DFT results

According to r²SCAN, Y6NbO12 [No. 148] has a largest atomic moment of 0.16 μB, a magnetisation of 0.05 T, a size of the spin polarisation at Fermi level of 100 % and a lead of parallel spins over the best other order of 15 meV per magnetic atom.

According to the study of a defect in DD-RSH-CAM (with r²SCAN+rVV10's lattice and size correction), interstitial P in In3AsP2 [No. 9] has a defect's donor level by DD-RSH-CAM, below the conduction-band bottom of 0.05 eV and a defect's deepest level by DD-RSH-CAM, from the nearer band edge of 0.05 eV.

At the HSE06 level, magnesium selenite [No. 15] shows a net magnetic moment of 0.00 μB per atom.

At the r²SCAN level, the (111) surface of Ti7PtAl24 [P4/mmm] shows a surface energy of 1.45 J/m².

At the r²SCAN level, a (102) slab of ordered Mg0.25Zn0.75Se [No. 121] shows a surface energy of 0.44 J/m².

At the r²SCAN+rVV10 level, a (100) slab of GeC6As2H18Cl4 [No. 14] shows an ionization potential of 6.34 eV.

At the r²SCAN+U level, SrV6O11 [No. 40] shows an energy of a vacancy of O in a face of 3.30 eV.

According to r²SCAN, a neutral Ca-site vacancy in calcium zirconium borate [No. 148] has a change of the net moment by a vacancy of 2 μB.

At the HSEsol level, Ag2GaBSe4 [No. 82] shows a net magnetic moment of 0.00 μB per atom.

At the r²SCAN+rVV10 level, La2SnO [I-42d] shows a volume of 27.2 Å³ per atom.

At the r²SCAN level, HfZr16Si7 [No. 97] shows a formation energy of -0.67 eV per atom.

According to r²SCAN, La8Ir24Ga15As [No. 35] has a net magnetic moment of 0.00 μB per atom.